First-principles data

| compound | system | functional | remark | result |
|---|---|---|---|---|
| substitutional nitrogen impurity (N_O) in amorphous In-Ga-Zn-O of composition In:Ga:Zn = 4:2:3 | at an O site originally bonded to Zn at 1.90 Å, In at 2.05 Å, In at 2.19 Å | HISS | a learned potential made the glass; not checked against measurements, and a related check on crystals missed; one site in one model; may include the glass's own relaxation | transition level (+/-) below E<sub>c</sub> 1.00 eV; transition level (+/-) above E<sub>v</sub> 2.12 eV |
| clean Mo(110) surface | N atom (bonded to 2 C and Zr) of intact adsorbed Zr(NMe2)4, coverage 0.89 per nm² | PBEsol ΔSCF on r2SCAN+rVV10 geometries | not checked against measurements; the hole is probably overscreened in this small cell; a charge-transfer final state, so the main line may lie higher | N 1s core-level shift (CLS) referenced to N bonded to 2 C and Zr in a free Zr(NMe2)4 molecule, with the adsorbate-free substrate's work function added 0.05 eV |